Computed values

Within r2SCAN+rVV10, magnesium hydroxychloride (P6₃mc, no. 186) is found to have an effective mass of electrons of 0.41 m_e.

Pb4Zr3TiO12 (P1) was studied in r2SCAN, where its effective mass of electrons equals 2.40 m_e.

C₈H₁₄O₄ (P2₁/c, no. 14) was studied in r2SCAN+rVV10, where its effective mass of electrons equals 4.20 m_e.

Within r2SCAN+rVV10, Rb3Bi2ScSe6 (C2/m) is found to have an effective mass of electrons of 0.51 m_e.